DFT results

We ran r²SCAN+rVV10 on the (001) surface of MgPb [C2/m] (21.4 Å film) and found that its DOS within ~0.2 eV of EF is 0.410 states/eV per atom.